DFT results

silicon on the carbon site near the interface of SiO₂ with the polar faces of 4H-SiC (model 3) (z = 0.5 Å on the 4H-SiC side of interface 2 (C-face (0001̄) 4H-SiC against SiO₂), bonded to 4 Si atoms) was studied in HISS (remark: one site in one model; includes a wider rearrangement of the stack; not converged with the cell's size; the same calculation in HSE06 missed its lab check), where its defect effective U parameter centered on charge state +1 equals 0.65 eV.